DFT results

Q: What does BEEF-vdW on rev-vdW-DF2 geometries give for an ordered monolayer of the alkyne C20H38 (R-C≡CH → RCC* + ½ H2, R = octadecyl) on clean TiN(100) (surface density 3.74 molecules per nm², 1 in each cell) (remark: not checked against measurements)?
A: The grafting energy per molecule from the vapour onto the ungrafted surface (favourable when negative) is -1.37 eV and the work function of the surface without the monolayer is 3.15 eV.